Computed values

Q: What does HSE06-D3(BJ)//r²SCAN+rVV10 give for the etch step *Sn + *OH + HF(g) → *Sn-F + H2O(g) (HF turning OH into H2O; once the site has reacted with 1 HF) on bare rutile SnO2(110) (1.29 nm² cell) (remark: sensitive to the slab's thickness)?
A: The calculated E_gap (thin slab, incl. surface states, before reaction) is 2.44 eV, the vacuum-aligned HOMO level of the starting slab is -8.72 eV, the E_LUMO − E_vac of the slab before reaction is -6.28 eV, the calculated thin-slab band gap including surface states after the reaction step and removal of any gaseous product is 2.27 eV, the top of the slab's occupied states relative to vacuum at the end of the step, with any evolved gas removed is -9.13 eV and the lowest unoccupied energy level of the slab relative to vacuum after the reaction step and removal of any gaseous product is -6.86 eV.